First-principles data

With r²SCAN+rVV10, we obtain for Si₂Te₃ in P3̄1m, trigonal a density of 5.15 g/cm³, an energy above competing phases of 97 meV/atom, a cohesive energy of 3.43 eV/atom and a states at Fermi level of 0.41 per eV per atom. Measurements on Si2Te3 (hexagonal, P-31c) find a density of 4.5 g/cm³.

Calculations on Zn₅RuTm₆ in Cmmm, orthorhombic with DFT (r2SCAN) yield a density of 9.63 g/cm³, an energy above competing phases of -15 meV/atom and a states at Fermi level of 0.53 per eV per atom.